non-crystalline HfO2 with 6.7 surface OH groups per square nanometer, reaction O-H* + Y(MeCp)3 → O-Y(MeCp)2* + MeCpH (Y(MeCp)3 = tris(methylcyclopentadienyl)yttrium) at a full inhibitor layer of butanethiol (bound by BuSH + OH* → C4H9S* + H2O; 3.3 per nm²), less one molecule per cell,, in-plane cell area 1.19 nm²
functional: optB88-vdW//r2SCAN+rVV10
remark: not checked against measurements; an unconfirmed saddle; one patch of a glass that a learned potential made
apparent activation energy relative to the separated reactants: -0.94 eV
surface reaction barrier starting from the adsorbed state: 0.71 eV
increase in TS energy caused by the inhibitor, relative to the uninhibited surface, each at its best site: 0.20 eV